{"formula": "Pt₈Al₂Ge", "sg": "C2/m", "xc": "DFT-r2SCAN", "mean atoms-in-molecules (AIM) charge on Pt [e]": -0.67, "mean atoms-in-molecules (AIM) charge on Al [e]": 2.24, "mean atoms-in-molecules (AIM) charge on Ge [e]": 0.89}
{"formula": "VPd₆Sn", "sg": "P4/mmm", "xc": "DFT-r2SCAN", "electric field gradient V_zz at V [×10²¹ V/m²]": -2.16, "electric field gradient asymmetry η at the vanadium nucleus": 0.00, "absolute value of the nuclear quadrupole coupling constant of vanadium [MHz]": 2.71, "highest ν_NQR(V) [MHz]": 0.582, "electric field gradient V_zz at Sn [×10²¹ V/m²]": 1.04, "electric field gradient asymmetry η at the tin nucleus": 0.00}
{"formula": "Ca₈Mg₂Al", "sg": "Imm2", "xc": "DFT-r2SCAN", "interband ε_2 at 3 eV": 3.2, "interband ε_2 at 5 eV": 2.7}
{"formula": "SrPdO₃", "sg": "Cmcm", "xc": "DFT-r2SCAN", "mean atomic volume [Å³ per atom]": 12.3}
{"formula": "CsPmTiSe₄", "sg": "P2₁/m", "xc": "r²SCAN+rVV10", "electron m* (∥ b) [m0]": 0.98, "effective mass m_n* for electrons 12° away from the a axis [m0]": 4.1, "electron effective mass at 12° from the normal to the ab plane [m0]": 7.3}
{"formula": "KBa₃IrO₆", "sg": "R-3c", "xc": "DFT-r2SCAN", "E_form [eV per atom]": -2.20}
{"formula": "Zr₃Mn₂Ag", "sg": "P4/mmm", "xc": "DFT-r2SCAN", "bulk modulus [GPa]": 89}
{"formula": "NiCu₂P", "sg": "R3m", "xc": "DFT-r2SCAN", "electric field gradient V_zz at Ni [×10²¹ V/m²]": -2.93, "electric field gradient asymmetry η at the nickel nucleus": 0.00, "absolute value of the nuclear quadrupole coupling constant of nickel [MHz]": 11.5, "highest ν_NQR(Ni) [MHz]": 5.74, "electric field gradient V_zz at P [×10²¹ V/m²]": 2.21, "electric field gradient asymmetry η at the phosphorus nucleus": 0.00}